Calculated properties

HSE06 predicts that a pyrite-type magnesium dioxide(110) slab (3.4 Å thick film) has an IP of 7.06 eV.

HISS predicts that a GaAl4AsSb4(11-20) slab (No. 160) (8.6 Å thick film) has an IP of 5.54 eV.

HSE06 predicts that a wurtz-stannite Li2CdGeS4(110) slab (10.2 Å thick film) has an IP of 6.56 eV.

PBEsol gives the (100) face of gallium aluminum nitride GaAl2N3 (No. 119) (6.3 Å thick film) an IP of 5.82 eV.

HSEsol gives a scandium sesquitelluride(010) slab (No. 12) (6.1 Å thick film) an IP of 5.29 eV.

rev-vdW-DF2 predicts that a 2D sheet of PtSSe (No. 164) (2-layer stack) (remark: doubtful) has an IP of 6.05 eV.

HSE06 gives the (10-10) face of magnesium silver chloride MgAgCl3 (No. 162) (5.7 Å thick film) an IP of 8.29 eV.

HSE06 gives the (010) surface of CaWO4 (P2/c) (17.3 Å film) an IP of 8.04 eV.